Calculated properties

As2PdSe5Tl2 (#15), (001) slab
functional: r²SCAN+rVV10
surface energy σ: 0.28 J/m^2

Ba2Pb (#12), (100) slab
functional: r2SCAN
remark: perhaps lowered by a distortion
surface energy σ: 0.50 J/m^2